First-principles data

Q: What does ωB97X-D3(BJ) give for gaseous CoCp(C2Me2)(CO)⁺ (doublet, cation of: (2-butyne)(carbonyl)(cyclopentadienyl)cobalt)?
A: The shortest distance from the central cobalt atom to a ligand carbon atom is 1.846 Å, the maximum Co–C distance (central atom to ligand) is 2.175 Å, the C-Co-C2Me2 angle is 99 degrees, the angle subtended at Co by C and the cyclopentadienyl ring centre is 126 deg and the C2Me2-Co-Cp angle is 131 degrees.